DFT results

Task: estimate the optPBE-vdW result for Ca2Mg3Pd (R-3m).
Answer: cell volume per atom 24.7 Å3/atom

Q: What does AM05 give for YOH (R-3m)?
A: The cell volume per atom is 12.4 Å3/atom.

Q: What does PBEsol give for PdPtAu2Cu2In2 (C222)?
A: The cell volume per atom is 15.7 Å3/atom.

Q: What does PBEsol give for In2PSb (R3m)?
A: The cell volume per atom is 29.8 Å3/atom.

Q: What does PBEsol give for Mn3CrAl2B4 (Cm)?
A: The cell volume per atom is 8.9 Å3/atom.

Q: What does SCAN+rVV10 give for Sc6Ga2C (Fm-3m)?
A: The cell volume per atom is 19.2 Å3/atom.

Task: estimate the PBEsol result for Zn2Mn2S3Te (Pm).
Answer: cell volume per atom 19.7 Å3/atom

Task: estimate the PET-OMat-S (machine-learned potential) result for NbCo4Ag (F-43m).
Answer: cell volume per atom 12.8 Å3/atom

Task: estimate the MS0 result for magnesium hexafluorostannate (MgSnF6) (Fm-3m).
Answer: cell volume per atom 15.3 Å3/atom

Task: estimate the PBEsol result for Eu2Ag2Al (Immm).
Answer: cell volume per atom 24.1 Å3/atom

Q: What does HSE06 give for IrAgCuAl (F-43m)?
A: The cell volume per atom is 14.0 Å3/atom.

Task: estimate the LDA result for AgInSeTe (I212121).
Answer: cell volume per atom 29.7 Å3/atom